Calculated properties

We ran RPBE on the fcc Cu(001)/C (7 atoms/nm²)/fcc Cu(001) interface (stack given from the bottom upwards, close-packed rows aligned) (remark: the same calculation in r2SCAN missed its lab check; an idealized interface) and found that its work of separation (at the weakest cut) is 1.59 J/m².

We ran GGA-PBEsol on the bcc Mo(110)/Mo(110) interface with 7.1 × 10¹⁴ N atoms/cm² between the two sides (stack given from the bottom upwards, close-packed rows aligned) (remark: the same calculation in r2SCAN missed its lab check; an idealized interface) and found that its work of separation (at the weakest cut) is 4.41 J/m².